Calculated properties

FeCo2Ni2Pd3 (Pm) | vdW-DF-cx (remark: doubtful: it includes the strain energy of another functional's geometry) | energy of mixing from FeCo2Ni5 and FeCo2Pd5 in the Pm structure 41.10 meV/atom